{"compound": "gallium antimonide", "space_group": "F-43m", "system": "substitutional C on the Sb site at the Sb-core 90° Shockley partial, Burgers vector 1/6⟨112⟩, line along ⟨110⟩, glide plane (111), core structure: glide set, with the double-period reconstruction, one defect per 17.3 Å of line", "method": "r²SCAN", "nearest-neighbor distance of C in bulk, q = -1 [Å]": 2.07, "Löwdin atomic charge on C in the bulk (q = -1) [e]": -0.71}